{"formula": "gaseous ZnEt(OMe)", "case": "name: ethyl(methoxo)zinc", "xc": "binary-encounter-Bethe (BEB) theory on G0W0 levels//ωB97X-D3(BJ)", "remark": "not checked against measurements", "total electron-impact ionization cross section at 70 eV [Å²]": 13.8, "total electron-impact ionization cross section at 100 eV [Å²]": 13.8, "total electron-impact ionization cross section at 200 eV [Å²]": 11.6, "total electron-impact ionization cross section at 500 eV [Å²]": 7.30, "total electron-impact ionization cross section at 1000 eV [Å²]": 4.60}
{"formula": "gaseous SnI4", "case": "name: tin tetraiodide", "xc": "binary-encounter-Bethe (BEB) theory on G0W0 levels//ωB97X-D3(BJ)", "remark": "not checked against measurements", "total electron-impact ionization cross section at 70 eV [Å²]": 25.1, "total electron-impact ionization cross section at 100 eV [Å²]": 22.7, "total electron-impact ionization cross section at 200 eV [Å²]": 16.2, "total electron-impact ionization cross section at 500 eV [Å²]": 8.74, "total electron-impact ionization cross section at 1000 eV [Å²]": 5.12}
{"formula": "gaseous SiHBrI2", "case": "name: bromodiiodosilane", "xc": "binary-encounter-Bethe (BEB) theory on G0W0 levels//ωB97X-D3(BJ)", "remark": "not checked against measurements", "total electron-impact ionization cross section at 70 eV [Å²]": 18.3, "total electron-impact ionization cross section at 100 eV [Å²]": 16.7, "total electron-impact ionization cross section at 200 eV [Å²]": 12.1, "total electron-impact ionization cross section at 500 eV [Å²]": 6.63, "total electron-impact ionization cross section at 1000 eV [Å²]": 3.90}
{"formula": "gaseous Sb(NEtMe)2(OH)", "case": "name: bis(ethylmethylamido)(hydroxo)antimony", "xc": "binary-encounter-Bethe (BEB) theory on G0W0 levels//ωB97X-D3(BJ)", "remark": "not checked against measurements", "total electron-impact ionization cross section at 70 eV [Å²]": 29.5, "total electron-impact ionization cross section at 100 eV [Å²]": 28.7, "total electron-impact ionization cross section at 200 eV [Å²]": 22.6, "total electron-impact ionization cross section at 500 eV [Å²]": 13.2, "total electron-impact ionization cross section at 1000 eV [Å²]": 7.98}
{"formula": "gaseous PHBr2", "case": "name: dibromophosphine", "xc": "binary-encounter-Bethe (BEB) theory on G0W0 levels//ωB97X-D3(BJ)", "remark": "not checked against measurements", "total electron-impact ionization cross section at 70 eV [Å²]": 12.5, "total electron-impact ionization cross section at 100 eV [Å²]": 11.6, "total electron-impact ionization cross section at 200 eV [Å²]": 8.59, "total electron-impact ionization cross section at 500 eV [Å²]": 4.76, "total electron-impact ionization cross section at 1000 eV [Å²]": 2.81}
{"formula": "gaseous AlCl2(NiPr2)", "case": "name: dichloro(diisopropylamido)aluminium", "xc": "binary-encounter-Bethe (BEB) theory on G0W0 levels//ωB97X-D3(BJ)", "remark": "not checked against measurements", "total electron-impact ionization cross section at 70 eV [Å²]": 29.1, "total electron-impact ionization cross section at 100 eV [Å²]": 28.0, "total electron-impact ionization cross section at 200 eV [Å²]": 21.9, "total electron-impact ionization cross section at 500 eV [Å²]": 12.6, "total electron-impact ionization cross section at 1000 eV [Å²]": 7.59}
{"formula": "gaseous Se(SH)", "case": "name: (sulfanyl)selenium", "xc": "binary-encounter-Bethe (BEB) theory on G0W0 levels//ωB97X-D3(BJ)", "remark": "not checked against measurements", "total electron-impact ionization cross section at 70 eV [Å²]": 8.71, "total electron-impact ionization cross section at 100 eV [Å²]": 8.02, "total electron-impact ionization cross section at 200 eV [Å²]": 5.87, "total electron-impact ionization cross section at 500 eV [Å²]": 3.23, "total electron-impact ionization cross section at 1000 eV [Å²]": 1.91}
{"formula": "gaseous SiMe3(dmae)", "case": "name: (2-dimethylaminoethoxy)trimethylsilane", "xc": "binary-encounter-Bethe (BEB) theory on G0W0 levels//ωB97X-D3(BJ)", "remark": "not checked against measurements", "total electron-impact ionization cross section at 70 eV [Å²]": 28.9, "total electron-impact ionization cross section at 100 eV [Å²]": 28.1, "total electron-impact ionization cross section at 200 eV [Å²]": 22.2, "total electron-impact ionization cross section at 500 eV [Å²]": 13.0, "total electron-impact ionization cross section at 1000 eV [Å²]": 7.83}
{"formula": "gaseous WCl5(NEtMe)", "case": "name: pentachloro(ethylmethylamido)tungsten", "xc": "binary-encounter-Bethe (BEB) theory on G0W0 levels//ωB97X-D3(BJ)", "remark": "not checked against measurements", "total electron-impact ionization cross section at 70 eV [Å²]": 33.7, "total electron-impact ionization cross section at 100 eV [Å²]": 32.4, "total electron-impact ionization cross section at 200 eV [Å²]": 25.2, "total electron-impact ionization cross section at 500 eV [Å²]": 14.5, "total electron-impact ionization cross section at 1000 eV [Å²]": 8.72}
{"formula": "gaseous Nb(tBu)Cl4", "case": "name: (tert-butyl)tetrachloroniobium", "xc": "binary-encounter-Bethe (BEB) theory on Hartree-Fock orbitals with an ωB97M-V threshold", "remark": "not checked against measurements", "total electron-impact ionization cross section at 70 eV [Å²]": 25.8, "total electron-impact ionization cross section at 100 eV [Å²]": 25.1, "total electron-impact ionization cross section at 200 eV [Å²]": 19.8, "total electron-impact ionization cross section at 500 eV [Å²]": 11.5, "total electron-impact ionization cross section at 1000 eV [Å²]": 6.98}
{"formula": "gaseous InCl2(NEt2)", "case": "name: dichloro(diethylamido)indium", "xc": "binary-encounter-Bethe (BEB) theory on G0W0 levels//ωB97X-D3(BJ)", "remark": "not checked against measurements", "total electron-impact ionization cross section at 70 eV [Å²]": 24.8, "total electron-impact ionization cross section at 100 eV [Å²]": 24.1, "total electron-impact ionization cross section at 200 eV [Å²]": 19.2, "total electron-impact ionization cross section at 500 eV [Å²]": 11.3, "total electron-impact ionization cross section at 1000 eV [Å²]": 6.90}
{"formula": "gaseous SiCl2(NHtBu)", "case": "name: (tert-butylamido)dichlorosilicon", "xc": "binary-encounter-Bethe (BEB) theory on G0W0 levels//ωB97X-D3(BJ)", "remark": "not checked against measurements", "total electron-impact ionization cross section at 70 eV [Å²]": 23.8, "total electron-impact ionization cross section at 100 eV [Å²]": 22.9, "total electron-impact ionization cross section at 200 eV [Å²]": 17.8, "total electron-impact ionization cross section at 500 eV [Å²]": 10.3, "total electron-impact ionization cross section at 1000 eV [Å²]": 6.18}
{"formula": "gaseous InBr2", "case": "name: indium dibromide", "xc": "binary-encounter-Bethe (BEB) theory on G0W0 levels//ωB97X-D3(BJ)", "remark": "not checked against measurements", "total electron-impact ionization cross section at 70 eV [Å²]": 12.9, "total electron-impact ionization cross section at 100 eV [Å²]": 12.2, "total electron-impact ionization cross section at 200 eV [Å²]": 9.40, "total electron-impact ionization cross section at 500 eV [Å²]": 5.48, "total electron-impact ionization cross section at 1000 eV [Å²]": 3.33}
{"formula": "gaseous MoCl3(NH2)", "case": "name: amidotrichloromolybdenum", "xc": "binary-encounter-Bethe (BEB) theory on G0W0 levels//ωB97X-D3(BJ)", "remark": "not checked against measurements", "total electron-impact ionization cross section at 70 eV [Å²]": 18.3, "total electron-impact ionization cross section at 100 eV [Å²]": 17.6, "total electron-impact ionization cross section at 200 eV [Å²]": 13.8, "total electron-impact ionization cross section at 500 eV [Å²]": 7.99, "total electron-impact ionization cross section at 1000 eV [Å²]": 4.81}
{"formula": "gaseous Rh(PF3)2", "case": "name: bis(trifluorophosphine)rhodium", "xc": "binary-encounter-Bethe (BEB) theory on G0W0 levels//ωB97X-D3(BJ)", "remark": "not checked against measurements", "total electron-impact ionization cross section at 70 eV [Å²]": 18.2, "total electron-impact ionization cross section at 100 eV [Å²]": 18.8, "total electron-impact ionization cross section at 200 eV [Å²]": 16.5, "total electron-impact ionization cross section at 500 eV [Å²]": 10.5, "total electron-impact ionization cross section at 1000 eV [Å²]": 6.63}
{"formula": "gaseous MoS3", "case": "name: molybdenum trisulfide", "xc": "binary-encounter-Bethe (BEB) theory on G0W0 levels//ωB97X-D3(BJ)", "remark": "not checked against measurements", "total electron-impact ionization cross section at 70 eV [Å²]": 17.4, "total electron-impact ionization cross section at 100 eV [Å²]": 16.2, "total electron-impact ionization cross section at 200 eV [Å²]": 12.2, "total electron-impact ionization cross section at 500 eV [Å²]": 6.85, "total electron-impact ionization cross section at 1000 eV [Å²]": 4.08}
{"formula": "gaseous WO2Br", "case": "name: bromodioxotungsten", "xc": "binary-encounter-Bethe (BEB) theory on G0W0 levels//ωB97X-D3(BJ)", "remark": "not checked against measurements", "total electron-impact ionization cross section at 70 eV [Å²]": 11.2, "total electron-impact ionization cross section at 100 eV [Å²]": 11.1, "total electron-impact ionization cross section at 200 eV [Å²]": 9.11, "total electron-impact ionization cross section at 500 eV [Å²]": 5.49, "total electron-impact ionization cross section at 1000 eV [Å²]": 3.36}
{"formula": "gaseous GaH2(SMe)", "case": "name: dihydrido(methanethiolato)gallium", "xc": "binary-encounter-Bethe (BEB) theory on G0W0 levels//ωB97X-D3(BJ)", "remark": "not checked against measurements", "total electron-impact ionization cross section at 70 eV [Å²]": 11.1, "total electron-impact ionization cross section at 100 eV [Å²]": 10.6, "total electron-impact ionization cross section at 200 eV [Å²]": 8.33, "total electron-impact ionization cross section at 500 eV [Å²]": 5.00, "total electron-impact ionization cross section at 1000 eV [Å²]": 3.10}
{"formula": "gaseous IrHF2", "case": "name: difluorohydridoiridium", "xc": "binary-encounter-Bethe (BEB) theory on G0W0 levels//ωB97X-D3(BJ)", "remark": "not checked against measurements", "total electron-impact ionization cross section at 70 eV [Å²]": 8.41, "total electron-impact ionization cross section at 100 eV [Å²]": 8.59, "total electron-impact ionization cross section at 200 eV [Å²]": 7.43, "total electron-impact ionization cross section at 500 eV [Å²]": 4.71, "total electron-impact ionization cross section at 1000 eV [Å²]": 2.95}
{"formula": "gaseous TiCl3(NEt2)", "case": "name: trichloro(diethylamido)titanium", "xc": "binary-encounter-Bethe (BEB) theory on G0W0 levels//ωB97X-D3(BJ)", "remark": "not checked against measurements", "total electron-impact ionization cross section at 70 eV [Å²]": 27.4, "total electron-impact ionization cross section at 100 eV [Å²]": 26.5, "total electron-impact ionization cross section at 200 eV [Å²]": 20.9, "total electron-impact ionization cross section at 500 eV [Å²]": 12.2, "total electron-impact ionization cross section at 1000 eV [Å²]": 7.35}
{"formula": "gaseous CoF(CO)3", "case": "name: tricarbonylfluorocobalt", "xc": "binary-encounter-Bethe (BEB) theory on G0W0 levels//ωB97X-D3(BJ)", "remark": "not checked against measurements; a ground state's spin is unsure", "total electron-impact ionization cross section at 70 eV [Å²]": 13.0, "total electron-impact ionization cross section at 100 eV [Å²]": 13.7, "total electron-impact ionization cross section at 200 eV [Å²]": 12.4, "total electron-impact ionization cross section at 500 eV [Å²]": 8.19, "total electron-impact ionization cross section at 1000 eV [Å²]": 5.24}
{"formula": "gaseous InHCl", "case": "name: chlorohydridoindium", "xc": "binary-encounter-Bethe (BEB) theory on G0W0 levels//ωB97X-D3(BJ)", "remark": "not checked against measurements", "total electron-impact ionization cross section at 70 eV [Å²]": 8.58, "total electron-impact ionization cross section at 100 eV [Å²]": 8.23, "total electron-impact ionization cross section at 200 eV [Å²]": 6.54, "total electron-impact ionization cross section at 500 eV [Å²]": 3.92, "total electron-impact ionization cross section at 1000 eV [Å²]": 2.41}
{"formula": "gaseous Pt(CO)3(CNMe)", "case": "name: tricarbonyl(methyl isocyanide)platinum", "xc": "binary-encounter-Bethe (BEB) theory on Hartree-Fock orbitals with an ωB97M-V threshold", "remark": "not checked against measurements", "total electron-impact ionization cross section at 70 eV [Å²]": 19.1, "total electron-impact ionization cross section at 100 eV [Å²]": 19.3, "total electron-impact ionization cross section at 200 eV [Å²]": 16.2, "total electron-impact ionization cross section at 500 eV [Å²]": 9.95, "total electron-impact ionization cross section at 1000 eV [Å²]": 6.15}
{"formula": "gaseous SeMe2", "case": "name: dimethylselenium", "xc": "binary-encounter-Bethe (BEB) theory on G0W0 levels//ωB97X-D3(BJ)", "remark": "not checked against measurements", "total electron-impact ionization cross section at 70 eV [Å²]": 11.2, "total electron-impact ionization cross section at 100 eV [Å²]": 10.5, "total electron-impact ionization cross section at 200 eV [Å²]": 7.98, "total electron-impact ionization cross section at 500 eV [Å²]": 4.51, "total electron-impact ionization cross section at 1000 eV [Å²]": 2.69}